Simulation summary

crystal	system	functional	remark	Hf 4f7/2 chemical shift referenced to the substrate's own Hf 4f7/2 line [eV]	initial-state part of BE(Hf 4f7/2) − BE(substrate Hf 4f7/2) [eV]	screening component of the substrate-referenced hafnium 4f7/2 binding-energy shift [eV]
chlorinated monoclinic HfO2(-111), with 2.3 terminal Cl and 6.9 bridging Cl per nm²	surface Hf atom (bonded to 5 O and 2 Cl; 2.3 Å below the surface's top heavy atom; one of 3 alike)	r2SCAN ΔSCF on r2SCAN+rVV10 geometries	its lab check passed, but had no case like this; less sure for a transition metal in a compound	-0.36	-0.42	0.06